First-principles data

GeSc (space group Cmcm, #63) by hybrid DFT (HSE06) (remark: without LO-TO splitting) -> highest optical phonon frequency at Γ 271 cm^-1
AsCa2Li2P (space group P-4m2, #115) by DFT (r2SCAN) (remark: doubtful) -> hole effective mass (harmonic mean over directions) 2.008 mₑ
AsSi (space group I4mm, #107), using the GeAs cell parameters by HISS -> near-Fermi-level density of states (DOS, window half-width ≈ 0.2 eV) 0.182 states/eV per atom, Fermi-surface average of vF 17.32 10⁵ m/s
GeInIr2 (space group P4/mmm, #123) by MACE-MPA-0 (machine-learned potential) -> wavenumber of the lowest-lying optical phonon at the Brillouin zone centre (negative if imaginary) 38.58 cm^-1
HfNNb2 (space group P4/nmm, #129), ε_biax = +1% in the (001) plane by OFR2 -> V/N 15 A^3/atom
ZrTiSe6 (space group Pm) by rVV10 -> K0 36 GPa
La2Rh (space group R-3m, #166), ε_biax = -2.4% in the (0001) plane by hybrid DFT (HSE06) -> near-Fermi-level density of states (DOS, window half-width ≈ 0.2 eV) 0.859 states/eV per atom, Fermi-surface average of vF 3.900 10⁵ m/s, E_strained − E_unstrained 7.380 meV/atom, mean in-plane normal stress in the tension-positive convention -1.571 GPa
Hg3SSeTe (space group P3m1, #156) by DFT-PBEsol (remark: doubtful; metallic, and in good metals electrons carry most of the heat; the lattice part leaves out scattering by electrons, so may be too high) -> direction-averaged lattice contribution to the thermal conductivity at 300 K 0.693 W m⁻¹ K⁻¹, in-plane (⊥ c) lattice thermal conductivity at 300 K 0.684 W m⁻¹ K⁻¹, c-axis component of the lattice thermal conductivity tensor at 300 K 0.711 W m⁻¹ K⁻¹, direction-averaged lattice contribution to the thermal conductivity at 300 K with every element isotopically pure 0.694 W m⁻¹ K⁻¹
Cs2Zn2SnTe4 (space group C2/m), on the lattice of Cs2Cd2SnTe4 by MS0 -> computed energy band gap 0.4 eV
LaPd2Y (space group P4/mmm, #123) by DFT (r2SCAN) -> bulk resistivity × MFP, basal plane 9.602 10⁻¹⁶ Ω m², ρ × λ parallel to the c axis 11.48 10⁻¹⁶ Ω m²
Mg2Pb2Se3Te (space group Cm) by MS0 -> hole effective mass (harmonic mean over directions) 0.335 mₑ
BaRuCuGe2 (space group I-4m2) by DFT-PBEsol -> near-Fermi-level density of states (DOS, window half-width ≈ 0.2 eV) 0.605 states/eV per atom, arithmetic mean of the Voigt and Reuss shear moduli 31.19 GPa, modulus of elasticity (Hill average) 80.84 GPa, second-order elastic constant C11 114.1 GPa, second-order elastic constant C12 43.86 GPa, second-order elastic constant C13 56.71 GPa
CdIr2Sn2 (space group P-3m1, #164), ε_biax = +1% in the (0001) plane by DFT (r2SCAN) (remark: without LO-TO splitting) -> highest optical phonon frequency at Γ 195 cm^-1
Cs2InScTe4 (space group C2, #5) by DD-RSH-CAM -> computed energy band gap 3.3 eV
1T-HfSe2, +2% strain applied along the [0001] axis by rev-vdW-DF2 -> E_strained − E_unstrained 0.389 meV/atom, uniaxial stress (+ tensile, − compressive) 0.622 GPa
NbSi2Ti2 (space group P4/mbm, #127), +3% axial strain along [110] at fixed cross-section by DFT-PBEsol -> wavenumber of the lowest-lying optical phonon at the Brillouin zone centre (negative if imaginary) 117.5 cm^-1
Cd2HgSeTe2 (space group Imm2, #44) by PET-OMAD-S (machine-learned potential) -> V/N 32 A^3/atom
Cs5HBr4 (space group C2/m) by DFT-PBEsol -> electron effective mass m* 0.95 mₑ
CdHgMg2Se4 (space group Pm, #6), ε_biax = +0.5% in the (100) plane by DFT-PBEsol -> wavenumber of the lowest-lying optical phonon at the Brillouin zone centre (negative if imaginary) 21.26 cm^-1
Al3CuTi (space group P3m1, #156) by hybrid DFT (HSE06) -> ΔEf -0.1 eV per atom
Ag3In (space group Pmm2, #25) by optB88-vdW (remark: doubtful: it relaxed to a cell whose proportions differ from the given one's by over 8%) -> near-Fermi-level density of states (DOS, window half-width ≈ 0.2 eV) 0.307 states/eV per atom, Fermi-surface average of vF 9.862 10⁵ m/s
InSnSb (space group P3m1), +1.5% uniaxial strain along [0001] by DFT (r2SCAN) -> computed energy band gap 0.0 eV
KMgPCl6 (space group P312), +3.6% biaxial strain in the (10-10) plane, other dimensions held by r2SCAN+D4 -> computed Eg^dir 3.542 eV
CaMnS2O8 (space group C2/m) by DFT-PBEsol -> Debye temperature from elastic wave velocities 446.5 K